Simulation summary

We ran HSE06 ΔSCF on r²SCAN+rVV10 geometries on an F atom (bonded to Si; accepting an H bond from O) of intact adsorbed SiF2 on a-HfO2 functionalized with OH at 6.7 groups/nm² (adsorbed at a surface density of 0.84 × 10¹⁴ per cm²) (remark: its lab check passed, but had no case like this; one small patch, and a learned potential made the glass) and found that its E_B(F 1s) (adsorbate-free surface E_vac = 0, calibrated to one experimental line) is 690.28 eV.